{"formula": "indium(III) sulfide (In2S3)", "sg": "No. 167", "case": "(0001) facet, 11.9 Å thick", "xc": "DFT (r2SCAN)", "VBM depth below vacuum [eV]": 7.1}
{"formula": "orthorhombic germanium monosulfide", "case": "sheet, 4-layer", "xc": "DFT (r2SCAN)", "conduction-band effective mass [m0]": 1.61}
{"formula": "zinc-blende cadmium sulphide", "xc": "HSE06@PBE", "calculated band-gap energy [eV]": 2.0, "expt.": "band gap 2.42 eV (sphalerite, 298 K)"}
{"formula": "B2CoMn", "sg": "No. 26", "xc": "DFT-PBE", "DOS within ~0.4 eV of EF [states/eV per atom]": 0.646, "near-EF spin polarization [%]": -35.49, "largest single-site spin moment (m_max) [Bohr magnetons]": 1.676}
{"formula": "PtS4Sn", "case": "sheet", "xc": "DFT-PBE", "VBM depth below vacuum [eV]": 6.0}
{"formula": "aluminum nitride (AlN)", "sg": "No. 225", "case": "(110) facet, 7.2 Å thick", "xc": "hybrid DFT (HSE06)", "VBM depth below vacuum [eV]": 5.3, "expt.": "AlN (P63mc): ionisation energy 9.5 eV (air-exposed epitaxial film, unchanged after sputter and anneal, synchrotron ARUPS)"}
{"formula": "CN2Ta2W (010)", "sg": "No. 38", "case": "8.8 Å thick", "xc": "DFT-PBEsol", "workfunction [eV]": 4.3}
{"formula": "AlBP2", "sg": "P-4m2", "xc": "DFT (r2SCAN)", "average volume per atom [Å³ per atom]": 16}
{"formula": "CoRe3", "case": "(10-10) film, about 9 Å thick, with tungsten in place of the outermost rhenium", "xc": "DFT (r2SCAN)", "calculated band-gap energy [eV]": 0.0}
{"formula": "O7Sc2SiTi (010)", "sg": "No. 8", "case": "8.7 Å thick", "xc": "DFT-PBE", "calculated direct band gap [eV]": 3.791}
{"formula": "Mg4S3Te (11-20)", "sg": "No. 156", "case": "10.4 Å thick", "xc": "rSCAN", "CBM depth below vacuum [eV]": 3.0}
{"formula": "HfS5Se3Sn2Ti", "sg": "No. 6", "xc": "r2SCAN+D3(BJ)", "crystallographic density Dx [g/cm3]": 5.108, "mean nearest-neighbour distance [Å]": 2.537, "cell parameter a [Å]": 6.415, "lattice parameter b [Å]": 3.637, "c [Å]": 12.00, "angle β between the conventional lattice vectors a and c [°]": 91.08}
{"formula": "aluminum monoxycarbide (Al2CO)", "sg": "No. 187", "case": "point defect Sn_Al (next to 3 C and 2 O), 1 in every 16 substituted", "xc": "DFT-PBE", "remark": "doubtful", "total magnetization of the cell [Bohr magnetons]": 0.259, "largest single-site spin moment (m_max) [Bohr magnetons]": 0.010}
{"formula": "AgFeGa4Se8", "sg": "No. 5", "case": "point defect Fe_i⁰, 28-site supercell", "xc": "DFT-PBE", "maximum displacement of a host atom from its unrelaxed position [Å]": 0.203}
{"formula": "LaFeSi", "sg": "P4/nmm", "xc": "revPBE", "remark": "doubtful: it includes the strain energy of another functional's geometry", "E_f [eV/atom]": -0.5}
{"formula": "ZrTi2FeNi2", "sg": "P21/m", "xc": "DFT-PBEsol", "E_f [eV/atom]": -0.4}